* Ag4AlGaY6 (I4/mmm): hybrid DFT (HSE06) (remark: doubtful: it includes the strain energy of another functional's geometry) energy of mixing from Y3Ag2Al and Y3Ag2Ga in the P4/mmm structure 2.480 meV/atom